α-cristobalite SiO2(101) with 4.9 single silanols per nm², band of the O-H stretch of weakly hydrogen-bonded OH bonded to Si (the lower in wavenumber of 2 such; one mode per cell) at the reacting site before the step O-H* + RuCp2 → O-Ru(C5H5)* + CpH, 1.6 nm² cell / rev-vdW-DF2 (remark: not checked against measurements) / infrared intensity (per cell, field normal to the surface) 17 km/mol
OH-terminated α-Al$_2$O$_3$(0001) with 15.3 bridging OH nm⁻², band of the O-H stretch of hydrogen-bonded OH bonded to two Al (2 modes per cell) at the reacting site after the step O-SiMe3* + TiCl4 → O-TiCl3* + SiMe3Cl (earlier: SiMe3(NMe2) binds at O-H and loses NMe2 as HNMe2), 1.4 nm² cell / DFT-PBEsol (remark: not checked against measurements; the product may have lower forms; rough, from few k-points) / infrared intensity (per cell, summed over both in-plane directions) 880 km/mol